Relaxed structures from a DFT study of the step Cl* + SiH3* → SiH3Cl (earlier: SiH3Cl dissociates at its bond to Cl) on bare Ru(0001)

They can include metastable forms, forms that only their symmetry keeps from distorting, and reference structures, such as a clean host or a free molecule. Many lattices were held, and may come from another functional. Learned potentials proposed many of the starting structures, and made any amorphous part.

A slab (1 Cl, 3 H, 64 Ru and 1 Si atoms), relaxed in r2SCAN+rVV10 with the first 32 atoms held:
69
Lattice="10.788 0 0 -5.394 9.3427 0 0 0 20" pbc="T T F"
Ru 0 1.557 4.75
Ru 2.697 1.557 4.75
Ru 5.394 1.557 4.75
Ru 8.091 1.557 4.75
Ru -1.348 3.893 4.75
Ru 1.348 3.893 4.75
Ru 4.045 3.893 4.75
Ru 6.743 3.893 4.75
Ru -2.697 6.228 4.75
Ru 0 6.228 4.75
Ru 2.697 6.228 4.75
Ru 5.394 6.228 4.75
Ru -4.045 8.564 4.75
Ru -1.348 8.564 4.75
Ru 1.348 8.564 4.75
Ru 4.045 8.564 4.75
Ru 1.348 0.779 6.876
Ru 4.045 0.779 6.876
Ru 6.743 0.779 6.876
Ru 9.44 0.779 6.876
Ru 0 3.114 6.876
Ru 2.697 3.114 6.876
Ru 5.394 3.114 6.876
Ru 8.091 3.114 6.876
Ru -1.348 5.45 6.876
Ru 1.348 5.45 6.876
Ru 4.045 5.45 6.876
Ru 6.743 5.45 6.876
Ru -2.697 7.786 6.876
Ru 0 7.786 6.876
Ru 2.697 7.786 6.876
Ru 5.394 7.786 6.876
Ru 2.704 1.549 9.007
Ru 5.413 1.545 8.975
Ru 0.016 1.551 9.008
Ru 8.093 1.563 8.983
Ru -1.337 3.892 9.008
Ru 1.347 3.888 9.004
Ru 4.057 3.882 8.993
Ru 6.755 3.892 8.996
Ru -2.693 6.224 9.018
Ru 0 6.223 9.006
Ru 2.709 6.225 9.004
Ru 5.405 6.225 9.003
Ru -4.042 8.565 9.002
Ru -1.338 8.555 9.002
Ru 1.346 8.556 8.985
Ru 4.052 8.556 8.997
Ru 9.43 0.781 11.044
Ru -0.032 3.079 11.044
Ru 8.121 3.119 11.046
Ru -1.362 5.452 11.047
Ru 6.761 5.469 11.049
Ru 0.001 7.769 11.046
Ru 2.696 7.828 11.039
Ru 5.401 7.795 11.046
Ru 3.981 0.732 11.135
Ru 6.82 0.728 11.091
Ru 1.323 0.769 11.05
Ru 2.662 3.133 11.051
Ru 5.419 3.174 11.12
Ru 1.354 5.455 11.057
Ru 4.037 5.457 11.06
Ru -2.702 7.76 11.05
H 3.752 0.773 12.803
Si 5.452 1.508 12.828
H 5.37 3.315 12.805
Cl 2.642 4.694 12.999
H 5.487 1.481 14.31

A slab (1 Cl, 3 H, 64 Ru and 1 Si atoms), relaxed in rev-vdW-DF2 with the first 32 atoms held:
69
Lattice="10.788 0 0 -5.394 9.3427 0 0 0 20" pbc="T T F"
Ru 0 1.557 4.75
Ru 2.697 1.557 4.75
Ru 5.394 1.557 4.75
Ru 8.091 1.557 4.75
Ru -1.348 3.893 4.75
Ru 1.348 3.893 4.75
Ru 4.045 3.893 4.75
Ru 6.743 3.893 4.75
Ru -2.697 6.228 4.75
Ru 0 6.228 4.75
Ru 2.697 6.228 4.75
Ru 5.394 6.228 4.75
Ru -4.045 8.564 4.75
Ru -1.348 8.564 4.75
Ru 1.348 8.564 4.75
Ru 4.045 8.564 4.75
Ru 1.348 0.779 6.876
Ru 4.045 0.779 6.876
Ru 6.743 0.779 6.876
Ru 9.44 0.779 6.876
Ru 0 3.114 6.876
Ru 2.697 3.114 6.876
Ru 5.394 3.114 6.876
Ru 8.091 3.114 6.876
Ru -1.348 5.45 6.876
Ru 1.348 5.45 6.876
Ru 4.045 5.45 6.876
Ru 6.743 5.45 6.876
Ru -2.697 7.786 6.876
Ru 0 7.786 6.876
Ru 2.697 7.786 6.876
Ru 5.394 7.786 6.876
Ru 5.412 1.546 8.983
Ru 0.015 1.552 9.013
Ru 2.702 1.552 9.013
Ru 8.094 1.563 8.988
Ru -1.339 3.891 9.012
Ru 1.347 3.889 9.009
Ru 4.055 3.883 8.999
Ru 6.753 3.893 9.002
Ru -2.694 6.225 9.024
Ru -0.001 6.226 9.012
Ru 2.707 6.226 9.009
Ru 5.403 6.226 9.008
Ru -4.042 8.565 9.006
Ru -1.338 8.555 9.007
Ru 1.347 8.555 8.99
Ru 4.05 8.557 9.002
Ru 3.982 0.737 11.143
Ru 6.818 0.731 11.103
Ru 1.323 0.771 11.065
Ru 9.432 0.781 11.06
Ru -0.032 3.083 11.061
Ru 2.663 3.13 11.067
Ru 8.119 3.121 11.062
Ru 5.417 3.174 11.131
Ru -1.361 5.453 11.063
Ru 1.349 5.458 11.074
Ru 4.04 5.461 11.075
Ru 6.759 5.468 11.064
Ru -2.702 7.762 11.066
Ru 0.001 7.77 11.063
Ru 2.698 7.827 11.057
Ru 5.398 7.795 11.062
H 3.733 0.775 12.819
H 5.369 3.328 12.825
Si 5.458 1.503 12.859
Cl 2.649 4.692 13.006
H 5.483 1.479 14.353

A slab (1 Cl, 3 H, 64 Ru and 1 Si atoms), relaxed in PBEsol with the first 32 atoms held:
69
Lattice="10.788 0 0 -5.394 9.3427 0 0 0 20" pbc="T T F"
Ru 0 1.557 4.75
Ru 2.697 1.557 4.75
Ru 5.394 1.557 4.75
Ru 8.091 1.557 4.75
Ru -1.348 3.893 4.75
Ru 1.348 3.893 4.75
Ru 4.045 3.893 4.75
Ru 6.743 3.893 4.75
Ru -2.697 6.228 4.75
Ru 0 6.228 4.75
Ru 2.697 6.228 4.75
Ru 5.394 6.228 4.75
Ru -4.045 8.564 4.75
Ru -1.348 8.564 4.75
Ru 1.348 8.564 4.75
Ru 4.045 8.564 4.75
Ru 1.348 0.779 6.876
Ru 4.045 0.779 6.876
Ru 6.743 0.779 6.876
Ru 9.44 0.779 6.876
Ru 0 3.114 6.876
Ru 2.697 3.114 6.876
Ru 5.394 3.114 6.876
Ru 8.091 3.114 6.876
Ru -1.348 5.45 6.876
Ru 1.348 5.45 6.876
Ru 4.045 5.45 6.876
Ru 6.743 5.45 6.876
Ru -2.697 7.786 6.876
Ru 0 7.786 6.876
Ru 2.697 7.786 6.876
Ru 5.394 7.786 6.876
Ru 5.413 1.546 8.958
Ru 0.016 1.551 8.988
Ru 2.701 1.552 8.985
Ru 8.094 1.564 8.966
Ru -1.337 3.892 8.989
Ru 1.347 3.888 8.984
Ru 4.055 3.883 8.973
Ru 6.756 3.893 8.979
Ru -2.693 6.224 8.997
Ru 0 6.224 8.985
Ru 2.708 6.227 8.984
Ru 5.404 6.226 8.983
Ru -4.041 8.565 8.983
Ru -1.338 8.553 8.983
Ru 1.346 8.555 8.967
Ru 4.051 8.556 8.978
Ru 1.324 0.77 11.015
Ru 9.433 0.781 11.008
Ru -0.034 3.08 11.01
Ru 2.662 3.136 11.021
Ru 8.122 3.12 11.013
Ru -1.363 5.454 11.012
Ru 1.355 5.456 11.023
Ru 4.035 5.457 11.027
Ru 6.761 5.469 11.014
Ru -2.703 7.761 11.014
Ru 0.001 7.77 11.014
Ru 2.697 7.828 11.006
Ru 5.401 7.796 11.01
Ru 3.98 0.734 11.084
Ru 6.822 0.728 11.051
Ru 5.419 3.176 11.077
H 3.721 0.759 12.745
Si 5.446 1.507 12.778
H 5.378 3.345 12.754
Cl 2.651 4.695 12.91
H 5.46 1.49 14.276
